formula  symmetry  system  functional  remark  Q (V_Pd mechanism, equilibrium, Pd-rich, from the most stable site) [eV]  Q (V_Pd mechanism, equilibrium, Si-rich, from the most stable site) [eV]
Pd2Si  #189  iridium impurity atoms dissolved, chemical-potential range limited by precipitation of the pure elements or by vacancies forming spontaneously, without other compounds as competing phases  r2SCAN  this method missed its lab check  2.89  1.85